Calculated properties

glassy Ge-Se-Sb (37 at.% Se and 18 at.% Sb, balance Ge); r²SCAN+rVV10 (remark: a learned potential made the glass; this method failed its lab check; its conductivities tend to be low); AF thermal conductivity at 600 K 0.196 W m-1 K-1
glassy SiB5.6C13.4 (2.778 g/cm3); r²SCAN+rVV10 (remark: a learned potential made the glass; this method failed its lab check; its conductivities tend to be low); AF thermal conductivity at 600 K 2.55 W m-1 K-1
amorphous Al64P25B11 oxide; r²SCAN+rVV10 (remark: a learned potential made the glass; this method failed its lab check; its conductivities tend to be low); AF thermal conductivity at 100 K 0.440 W m-1 K-1; AF thermal conductivity at 150 K 0.647 W m-1 K-1; AF thermal conductivity at 200 K 0.803 W m-1 K-1; AF thermal conductivity at 250 K 0.917 W m-1 K-1; AF thermal conductivity at 400 K 1.11 W m-1 K-1; AF thermal conductivity at 500 K 1.18 W m-1 K-1
glassy silicon barium oxide (Si0.74Ba0.26O1.74); r²SCAN+rVV10 (remark: a learned potential made the glass; this method failed its lab check; its conductivities tend to be low); AF thermal conductivity at 600 K 0.758 W m-1 K-1
amorphous Sn61Zn39 oxide; r²SCAN+rVV10 (remark: a learned potential made the glass; this method failed its lab check; its conductivities tend to be low); AF thermal conductivity at 600 K 0.924 W m-1 K-1
glassy hafnium zirconium lanthanum oxide (Hf0.62Zr0.33La0.05O1.975); r²SCAN+rVV10 (remark: a learned potential made the glass; this method failed its lab check; its conductivities tend to be low); AF thermal conductivity at 100 K 0.430 W m-1 K-1; AF thermal conductivity at 150 K 0.602 W m-1 K-1; AF thermal conductivity at 200 K 0.732 W m-1 K-1; AF thermal conductivity at 250 K 0.825 W m-1 K-1; AF thermal conductivity at 400 K 0.973 W m-1 K-1; AF thermal conductivity at 500 K 1.02 W m-1 K-1
glassy silicon potassium calcium oxide (Si0.6K0.21Ca0.19O1.495); r²SCAN+rVV10 (remark: a learned potential made the glass; the cells have voids; this method failed its lab check; its conductivities tend to be low); AF thermal conductivity at 600 K 0.777 W m-1 K-1
glassy Si24.9Al14.6O38.1N22.4; r²SCAN+rVV10 (remark: a learned potential made the glass; this method failed its lab check; its conductivities tend to be low); AF thermal conductivity at 100 K 0.485 W m-1 K-1; AF thermal conductivity at 150 K 0.756 W m-1 K-1; AF thermal conductivity at 200 K 0.961 W m-1 K-1; AF thermal conductivity at 250 K 1.11 W m-1 K-1; AF thermal conductivity at 400 K 1.38 W m-1 K-1; AF thermal conductivity at 500 K 1.47 W m-1 K-1
glassy indium tin germanium zirconium oxide (In0.42Sn0.27Ge0.18Zr0.13O1.79); r²SCAN+rVV10 (remark: a learned potential made the glass; this method failed its lab check; its conductivities tend to be low); AF thermal conductivity at 600 K 0.887 W m-1 K-1
amorphous Ge50S35Te15; r²SCAN+rVV10 (remark: a learned potential made the glass; this method failed its lab check; its conductivities tend to be low); AF thermal conductivity at 600 K 0.213 W m-1 K-1
glassy Te23.2O58.9Li10.7Zn7.1; r²SCAN+rVV10 (remark: a learned potential made the glass; this method failed its lab check; its conductivities tend to be low); AF thermal conductivity at 100 K 0.296 W m-1 K-1; AF thermal conductivity at 150 K 0.376 W m-1 K-1; AF thermal conductivity at 200 K 0.432 W m-1 K-1; AF thermal conductivity at 250 K 0.471 W m-1 K-1; AF thermal conductivity at 400 K 0.533 W m-1 K-1; AF thermal conductivity at 500 K 0.553 W m-1 K-1
glassy S-Se-Ge (19 at.% Se and 14 at.% Ge, balance S); r²SCAN+rVV10 (remark: a learned potential made the glass; this method failed its lab check; its conductivities tend to be low); AF thermal conductivity at 600 K 0.138 W m-1 K-1
glassy zirconium aluminum niobium yttrium oxide (Zr0.36Al0.26Nb0.23Y0.15O1.91); r²SCAN+rVV10 (remark: a learned potential made the glass; this method failed its lab check; its conductivities tend to be low); AF thermal conductivity at 600 K 1.18 W m-1 K-1
glassy silicon phosphorus zirconium oxide (Si0.67P0.2Zr0.13O2.1); r²SCAN+rVV10 (remark: a learned potential made the glass; this method failed its lab check; its conductivities tend to be low); AF thermal conductivity at 100 K 0.417 W m-1 K-1; AF thermal conductivity at 150 K 0.561 W m-1 K-1; AF thermal conductivity at 200 K 0.659 W m-1 K-1; AF thermal conductivity at 250 K 0.729 W m-1 K-1; AF thermal conductivity at 400 K 0.856 W m-1 K-1; AF thermal conductivity at 500 K 0.904 W m-1 K-1
glassy Ge-Te-Sb (33 at.% Te and 31 at.% Sb, balance Ge); r²SCAN+rVV10 (remark: a learned potential made the glass; this method failed its lab check; its conductivities tend to be low); AF thermal conductivity at 100 K 0.160 W m-1 K-1; AF thermal conductivity at 150 K 0.168 W m-1 K-1; AF thermal conductivity at 200 K 0.170 W m-1 K-1; AF thermal conductivity at 250 K 0.172 W m-1 K-1; AF thermal conductivity at 400 K 0.173 W m-1 K-1; AF thermal conductivity at 500 K 0.174 W m-1 K-1
amorphous Hf60Mg23Ti12Si5 oxide; r²SCAN+rVV10 (remark: a learned potential made the glass; this method failed its lab check; its conductivities tend to be low); AF thermal conductivity at 100 K 0.391 W m-1 K-1; AF thermal conductivity at 150 K 0.559 W m-1 K-1; AF thermal conductivity at 200 K 0.689 W m-1 K-1; AF thermal conductivity at 250 K 0.784 W m-1 K-1; AF thermal conductivity at 400 K 0.937 W m-1 K-1; AF thermal conductivity at 500 K 0.985 W m-1 K-1
glassy Te-As-Ge-Se (27 at.% As, 19 at.% Ge and 14 at.% Se, balance Te); r²SCAN+rVV10 (remark: a learned potential made the glass; this method failed its lab check; its conductivities tend to be low); AF thermal conductivity at 600 K 0.133 W m-1 K-1
glassy Se-Te-Ge (35 at.% Te and 17 at.% Ge, balance Se); r²SCAN+rVV10 (remark: a learned potential made the glass; this method failed its lab check; its conductivities tend to be low); AF thermal conductivity at 600 K 0.129 W m-1 K-1
glassy Si-C-O (23 at.% C and 6 at.% O, balance Si, 2.424 g/cm3); r²SCAN+rVV10 (remark: a learned potential made the glass; this method failed its lab check; its conductivities tend to be low); AF thermal conductivity at 600 K 0.840 W m-1 K-1
glassy (Hf0.76Si0.24)O2; r²SCAN+rVV10 (remark: a learned potential made the glass; this method failed its lab check; its conductivities tend to be low); AF thermal conductivity at 100 K 0.354 W m-1 K-1; AF thermal conductivity at 150 K 0.484 W m-1 K-1; AF thermal conductivity at 200 K 0.583 W m-1 K-1; AF thermal conductivity at 250 K 0.656 W m-1 K-1; AF thermal conductivity at 400 K 0.780 W m-1 K-1; AF thermal conductivity at 500 K 0.820 W m-1 K-1
glassy Si0.935N0.065:H (23 at.% H, 2.150 g/cm3); r²SCAN+rVV10 (remark: a learned potential made the glass; this method failed its lab check; its conductivities tend to be low); AF thermal conductivity at 100 K 0.347 W m-1 K-1; AF thermal conductivity at 150 K 0.448 W m-1 K-1; AF thermal conductivity at 200 K 0.507 W m-1 K-1; AF thermal conductivity at 250 K 0.544 W m-1 K-1; AF thermal conductivity at 400 K 0.595 W m-1 K-1; AF thermal conductivity at 500 K 0.609 W m-1 K-1
glassy tantalum lanthanum oxide (Ta0.62La0.38O2.12); r²SCAN+rVV10 (remark: a learned potential made the glass; this method failed its lab check; its conductivities tend to be low); AF thermal conductivity at 100 K 0.370 W m-1 K-1; AF thermal conductivity at 150 K 0.491 W m-1 K-1; AF thermal conductivity at 200 K 0.578 W m-1 K-1; AF thermal conductivity at 250 K 0.640 W m-1 K-1; AF thermal conductivity at 400 K 0.741 W m-1 K-1; AF thermal conductivity at 500 K 0.773 W m-1 K-1
glassy SiC0.37 (2.321 g/cm3); r²SCAN+rVV10 (remark: a learned potential made the glass; this method failed its lab check; its conductivities tend to be low); AF thermal conductivity at 100 K 0.386 W m-1 K-1; AF thermal conductivity at 150 K 0.544 W m-1 K-1; AF thermal conductivity at 200 K 0.639 W m-1 K-1; AF thermal conductivity at 250 K 0.698 W m-1 K-1; AF thermal conductivity at 400 K 0.778 W m-1 K-1; AF thermal conductivity at 500 K 0.800 W m-1 K-1
amorphous Hf67Si28Al5 oxynitride with 50% N; r²SCAN+rVV10 (remark: a learned potential made the glass; this method failed its lab check; its conductivities tend to be low); AF thermal conductivity at 100 K 0.336 W m-1 K-1; AF thermal conductivity at 150 K 0.462 W m-1 K-1; AF thermal conductivity at 200 K 0.564 W m-1 K-1; AF thermal conductivity at 250 K 0.642 W m-1 K-1; AF thermal conductivity at 400 K 0.779 W m-1 K-1; AF thermal conductivity at 500 K 0.825 W m-1 K-1
glassy (Sn0.73Zr0.27)O2; r²SCAN+rVV10 (remark: a learned potential made the glass; this method failed its lab check; its conductivities tend to be low); AF thermal conductivity at 100 K 0.424 W m-1 K-1; AF thermal conductivity at 150 K 0.582 W m-1 K-1; AF thermal conductivity at 200 K 0.696 W m-1 K-1; AF thermal conductivity at 250 K 0.777 W m-1 K-1; AF thermal conductivity at 400 K 0.907 W m-1 K-1; AF thermal conductivity at 500 K 0.946 W m-1 K-1
glassy Si36.7O43N20.3; r²SCAN+rVV10 (remark: a learned potential made the glass; this method failed its lab check; its conductivities tend to be low); AF thermal conductivity at 600 K 1.32 W m-1 K-1
glassy Se-Te-Ge (45 at.% Te and 5 at.% Ge, balance Se); r²SCAN+rVV10 (remark: a learned potential made the glass; this method failed its lab check; its conductivities tend to be low); AF thermal conductivity at 100 K 0.126 W m-1 K-1; AF thermal conductivity at 150 K 0.130 W m-1 K-1; AF thermal conductivity at 200 K 0.132 W m-1 K-1; AF thermal conductivity at 250 K 0.133 W m-1 K-1; AF thermal conductivity at 400 K 0.134 W m-1 K-1; AF thermal conductivity at 500 K 0.134 W m-1 K-1
glassy B0.5N0.5:H (10 at.% H, 2.559 g/cm3); r²SCAN+rVV10 (remark: a learned potential made the glass; this method failed its lab check; its conductivities tend to be low); AF thermal conductivity at 100 K 0.426 W m-1 K-1; AF thermal conductivity at 150 K 0.764 W m-1 K-1; AF thermal conductivity at 200 K 1.10 W m-1 K-1; AF thermal conductivity at 250 K 1.40 W m-1 K-1; AF thermal conductivity at 400 K 2.05 W m-1 K-1; AF thermal conductivity at 500 K 2.32 W m-1 K-1
glassy tantalum barium oxide (Ta0.64Ba0.36O1.96); r²SCAN+rVV10 (remark: a learned potential made the glass; this method failed its lab check; its conductivities tend to be low); AF thermal conductivity at 600 K 0.580 W m-1 K-1
amorphous Zn66Hf17Sn17 oxide; r²SCAN+rVV10 (remark: a learned potential made the glass; this method failed its lab check; its conductivities tend to be low); AF thermal conductivity at 100 K 0.449 W m-1 K-1; AF thermal conductivity at 150 K 0.594 W m-1 K-1; AF thermal conductivity at 200 K 0.695 W m-1 K-1; AF thermal conductivity at 250 K 0.766 W m-1 K-1; AF thermal conductivity at 400 K 0.873 W m-1 K-1; AF thermal conductivity at 500 K 0.905 W m-1 K-1
glassy titanium lanthanum oxide (Ti0.59La0.41O1.795); r²SCAN+rVV10 (remark: a learned potential made the glass; this method failed its lab check; its conductivities tend to be low); AF thermal conductivity at 600 K 0.966 W m-1 K-1
glassy (Ge0.54Si0.26Ti0.2)O2; r²SCAN+rVV10 (remark: a learned potential made the glass; this method failed its lab check; its conductivities tend to be low); AF thermal conductivity at 600 K 0.783 W m-1 K-1